First-principles data

Within r2SCAN, lutetium iron boride (LuFe4B) [P6/mmm, hexagonal] is found to have a magnetization μ_0M (r2SCAN) of 1.28 T, an anisotropy field μ0H_A (self-consistent r2SCAN) of -2.4 T, a theoretical limit of the maximum energy product (self-consistent r2SCAN) of 0 kJ/m³ and a κ (magnetic hardness, r2SCAN, self-consistent) of 0.00. LiFe4Ni15 [P4/mmm] was studied in r2SCAN, where its magnetization μ_0M (r2SCAN) equals 1.22 T, its anisotropy field μ0H_A (self-consistent r2SCAN) equals -0.4 T, its theoretical limit of the maximum energy product (self-consistent r2SCAN) equals 0 kJ/m³ and its κ (magnetic hardness, r2SCAN, self-consistent) equals 0.00.